Calculations on Ir(cod)Cp adsorbed on Ir(100) (cod: 1,5-cyclooctadiene) with rev-vdW-DF2 yield a minimum adsorbate–surface C–Ir distance of 2.16 angstrom, a longest Ir-C bond length in the adsorbate of 2.36 angstrom and a max. C-C bond length (adsorbate) of 1.54 angstrom.